[DD-RSH-CAM] rhombohedral KTlI₂ (R-3m), under 2 GPa pressure: calculated smallest direct gap = 4.354 eV
[SevenNet-0 (machine-learned potential)] Y2CoPdC (P4/mmm): volume = 18 Å³ per atom
[DFT (PBEsol)] RhAu (I41/amd): net magnetic moment = 0.4 μB per atom
[hybrid DFT (HSE06)] Lu2Cu2SrPbTe6 (Amm2): calculated band gap = 1.4 eV
[LC-ωPBE] monoclinic BiAs₇Te₁₂ (Pm): calculated band gap = 2.7 eV
[r2SCAN+rVV10] monoclinic ZrTeS₂ (Pm): calculated band gap = 0.0 eV
[HSE06@PBE] orthorhombic BeSiN₂, -2.4% [010] uniaxial strain: calculated band gap = 6.3 eV
[DD-RSH-CAM] octahydridosilsesquioxane (Si₂O₃H₂): calculated band gap = 11.2 eV